Task: estimate the r²SCAN result for Mn$_8$Co$_{16}$Si$_7$As (space group Fm$\bar{3}$m, no. 225).
Answer: net magnetic moment μ 1.28 μ_B/atom

Q: What does r²SCAN give for CaSiAs$_2$S$_6$ (space group Cm, no. 8)?
A: The net magnetic moment μ is 0.00 μ_B/atom.

Q: What does r²SCAN give for WMn$_2$B$_2$C (space group Cmmm, no. 65)?
A: The net magnetic moment μ is 0.00 μ_B/atom.

Q: What does r²SCAN give for ZrNbMoMn$_3$ (space group P6$_3$mc, no. 186)?
A: The net magnetic moment μ is 0.00 μ_B/atom.

Task: estimate the r²SCAN result for ScZrN (space group R3m, no. 160).
Answer: net magnetic moment μ 0.03 μ_B/atom

Task: estimate the r2SCAN+U result for Sr$_3$NiO$_5$ (space group Pnnm, no. 58) (remark: the magnetic order is undecided).
Answer: net magnetic moment μ 0.00 μ_B/atom

Q: What does r2SCAN+rVV10 give for PbTiO$_4$ (space group P2$_1$/c, no. 14)?
A: The net magnetic moment μ is 0.00 μ_B/atom.

Task: estimate the r²SCAN result for Cu$_2$VO$_5$ (space group Pnnm, no. 58).
Answer: net magnetic moment μ 0.00 μ_B/atom

Task: estimate the r²SCAN result for BaAlRhO$_4$ (space group Pc, no. 7).
Answer: net magnetic moment μ 0.00 μ_B/atom

Task: estimate the r²SCAN result for Ba$_3$RuO$_5$ (space group Pnnm, no. 58) (remark: the magnetic order is undecided).
Answer: net magnetic moment μ 0.00 μ_B/atom

Q: What does r²SCAN give for Sc$_2$Fe$_3$Si$_3$ (space group C2/m, no. 12)?
A: The net magnetic moment μ is 0.00 μ_B/atom.

Task: estimate the r²SCAN result for ZrNb$_2$Fe$_5$ (space group R$\bar{3}$m, no. 166).
Answer: net magnetic moment μ 1.30 μ_B/atom